Calculated properties

According to DFT-HSE06, ordered Sr₀.₅Ca₀.₅AgBi in P-3m1, trigonal has a calculated band gap including spin-orbit coupling of 0.00 eV.

According to r2SCAN+rVV10, Tl4YNp3S8 in R-3m has an abs(m_spin) on Np (SOC) of 3.48 Bohr magnetons.

According to r2SCAN+rVV10, Rb4Ce3S8 in R-3m has a ΔE_f of -1.77 eV atom⁻¹.

At the r2SCAN+rVV10 shifted to the HSE06 gap level, C₁₂H₂₄CdN₁₀O₁₀ in P-1, triclinic shows a long-wavelength refractive index of 1.70, a high-frequency relative permittivity of 2.88, a real refractive index (589 nm) of 1.73, a birefringence Δn at long wavelengths of 0.332, an optical birefringence at 589 nm of 0.373 and a V-number of 28.

According to DFT-r2SCAN, La5ON4 in Immm has a Drude plasma frequency of 3.35 eV, a root mean square (RMS) electron velocity on the Fermi surface of 6.71 ×10⁵ m/s, a bulk resistivity × electron mean free path of 30.0 ×10⁻¹⁶ Ω m², a minimum plasma energy ħω_p of 2.92 eV, a maximum plasma frequency of 3.60 eV and a ρλ product along the best axis of 25.5 ×10⁻¹⁶ Ω m².

According to r2SCAN+U, CuWO4 in P-1 has a 3d orbital population per Cu atom (occupied states) of 9.2, a centroid of the occupied Cu 3d PDOS (E_VBM = 0) of -3.16 eV, a 5d orbital population per W atom (occupied states) of 3.0, a centroid of the occupied W 5d PDOS (E_VBM = 0) of -4.14 eV, a 2p orbital population per O atom (occupied states) of 4.9 and a centroid of the occupied O 2p PDOS (E_VBM = 0) of -2.72 eV.

According to DFT-HSE06, Ag₄RhF₇ in F-43m, cubic has a calculated direct band gap of 2.30 eV and a calculated band gap including spin-orbit coupling of 2.23 eV.

At the DFT-r2SCAN level, ScMoB₄ in P6/mmm, hexagonal shows a ΔE_f of -0.70 eV atom⁻¹.

At the DFT-r2SCAN level, ordered Hf₂In₀.₅Al₀.₅ in C2/m, monoclinic shows a ⟨V_Bader⟩(Hf) of 19.8 Å³, a ⟨V_Bader⟩(In) of 24.6 Å³ and a ⟨V_Bader⟩(Al) of 21.1 Å³.

At the DFT-r2SCAN level, Dy2RuB6 in Pbam shows an average interband ε₂ between 800 and 2500 nm of 12.

According to DFT-r2SCAN, Y2AuZn16 in R3m has a real permittivity ε′ at 633 nm of 0.99 and an imaginary part of the dielectric function at 633 nm of 22.

At the r2SCAN+U level, Ba₂Ni(BO₃)₂ in R-3m, rhombohedral shows a 5p orbital population per Ba atom (occupied states) of 5.9, a centroid of the occupied Ba 5p PDOS (E_VBM = 0) of -10.55 eV, a 3d orbital population per Ni atom (occupied states) of 8.2, a centroid of the occupied Ni 3d PDOS (E_VBM = 0) of -2.65 eV, a 2p orbital population per B atom (occupied states) of 1.1 and a centroid of the occupied B 2p PDOS (E_VBM = 0) of -4.20 eV.

At the r2SCAN+rVV10 level, Rb3Ce3TiTe8 in R-3m shows a 4p orbital population per Rb atom (occupied states) of 6.0, a centroid of the occupied Rb 4p PDOS (E_VBM = 0) of -11.74 eV, a 5d orbital population per Ce atom (occupied states) of 1.8, a 4f orbital population per Ce atom (occupied states) of 1.2, a centroid of the occupied Ce 4f PDOS (E_VBM = 0) of -0.15 eV and a 3d orbital population per Ti atom (occupied states) of 2.6.

At the r2SCAN+rVV10 level, ordered MgSe₀.₇₅S₀.₂₅ in Pmn2₁, orthorhombic shows a K/μ of 3.03, a speed of longitudinal sound waves of 5.03 km s⁻¹, a transverse sound velocity of 2.41 km s⁻¹, an average sound speed v_avg of 2.71 km s⁻¹, a Debye temp. of 275 K and a lower limit of lattice thermal conductivity of 0.64 W/m-K.

At the DFT-r2SCAN level, Cs₃Al₂F₉ in P6₃/mmc, hexagonal shows a hull distance of 0.0 meV/atom, a crystal binding energy relative to isolated atoms of 4.80 eV atom⁻¹ and a calculated density of 4.22 g cm⁻³.

At the r2SCAN+rVV10 shifted to the HSE06 gap level, SnTe₂ (tin ditelluride) in I-42d, tetragonal shows a long-wavelength refractive index of 3.21, a high-frequency relative permittivity of 10.3, a real refractive index (589 nm) of 4.07, a birefringence Δn at long wavelengths of 0.021, an optical birefringence at 589 nm of 1.379 and an optical absorption edge at 1 μm⁻¹ (direct transitions only) of 1.65 eV.